We ran rev-vdW-DF2 on a single Br impurity on a subsurface Ni site 4.0 Å deep in ferromagnetic Ni(111) and found that its vertical position of Br above the clean surface's outermost atoms is -3.96 Å, its shift of Br from its lattice site is 0.05 Å, its distance between Br and the closest Ni atom is 2.52 Å, its Bader charge on Br is -0.26 e, its change in the slab's magnetic moment is -1.5 μB and its maximal displacement magnitude among host atoms is 0.16 Å.
We ran RPBE on r2SCAN geometries on In_Ti in a-Ti42C17N41 (mean over sites) (remark: not checked against measurements; a learned potential made the glass; some hops end in hardly any well; sites were chosen for an easy hop of the host's atom) and found that its Em (hop into adjacent Ti vacancy) is 0.40 eV.
We ran a collision-limit estimate on CCSD(T)//PBE0-D3(BJ) on the gas-phase reaction Nb(O)H3 → Nb(O)H2 + H (remark: not checked against measurements) and found that its log10(k∞,max/s⁻¹) at 200 °C is -15.0, its log10(k∞,max/s⁻¹) at 300 °C is -9.4 and its log10(k∞,max/s⁻¹) at 400 °C is -5.4.
When an O atom (bonded to 1 In, 1 Ga and 1 Zn; to 2 In, 1 Ga and 1 Zn without the defect; 2.34 Å from the defect) at an O vacancy holding one H (charge +1; as H on metal; the missing O was bonded to 3 In and 1 Ga; nearest metals Ga at 2.1 Å, In at 2.2 Å, In at 2.3 Å, In at 2.6 Å and Zn at 3.6 Å) in amorphous oxide with a metal composition of In:Ga:Zn = 3:2:1 is calculated with DFT (r2SCAN) (remark: such values missed their lab check; a learned potential made the glass), the ¹⁷O C_Q is 5.67 MHz and the quadrupolar asymmetry parameter ηQ is 0.48.
When the aqueous reaction of water with the AlSb model cluster Al(OH)2(H2O)-SbH2 that breaks the Al–Sb bond (3 further explicit waters, in pure water, hydrolysis) is calculated with LC-ωPBE-D3(BJ)/SMD//B3LYP-D4 (remark: this method missed its lab check; includes the metal's uptake of water; the metal may hold too few waters), the relative Gibbs energy of the pre-reactive complex (25 °C, separated reactants as zero) is -13.0 kJ/mol, the Gibbs energy of the first transition state relative to the separated reactants (Al-Sb breaks, 25 °C) is 16.7 kJ/mol, the Gibbs energy of the intermediate relative to the separated reactants (with the bond broken and no new group other than water on the metal, 25 °C) is 8.1 kJ/mol, the ΔG‡(TS2, H transfer) measured from the separated reactants at 25 °C is 11.3 kJ/mol and the Gibbs free energy of the product complex relative to the separated reactants at 25 °C is -72.3 kJ/mol.
We ran transition-state theory on optB88-vdW//r2SCAN+rVV10 (no better than guessing on published processes) on the initial uptake of bis(ethylcyclopentadienyl)ruthenium after the inhibitor (dimethylamino)trimethylsilane (100 Pa; a full layer wherever it stays) on bare Ru(0001) versus amorphous SiO2 with 4.1 OH per nm² (precursor at 10 Pa) (remark: r2SCAN+rVV10 missed its lab check on sticking probabilities; first steps on ideal surfaces, not a film's selectivity; one patch of a glass that a learned potential made; the slab has a lower form; this approach missed its lab check on selectivity; uptake on Ru(0001) is rough; uptake on SiO2 may be too high) and found that its lg of the substrate-to-substrate uptake rate ratio, Ru(0001) divided by SiO2, T = 150 °C is 43.2 and its lg of the substrate-to-substrate uptake rate ratio, Ru(0001) divided by SiO2, T = 250 °C is 35.2.
We ran rev-vdW-DF2//r2SCAN+rVV10 on the reaction [C2H3O2]* + Mo(C6H6)2 → [C2H3O2]Mo(C6H6)* + C6H6 at a full inhibitor layer of acetic acid (bound by AcOH + NH2* → C2H3O2* + NH3; 4.3 per nm²) on amorphous Si3N4 with 4.3 NH2 and 4.3 NH per nm² (1.16 nm² cell) (remark: not checked against measurements; from a constrained structure, not a true saddle; its edge-sharing tetrahedra may be unusually reactive; one patch of a glass that a learned potential made; the slab has a lower form; the true top may be higher) and found that its energy barrier with respect to the adsorbed state is 0.76 eV.
When gaseous TaH2⁻ (triplet, anion of: tantalum dihydride) is calculated with PBE0-D3(BJ)//ωB97X-D3(BJ) (remark: a ground state's spin is unsure), the quintet–triplet electronic energy gap (EQ − ET) is -0.15 eV.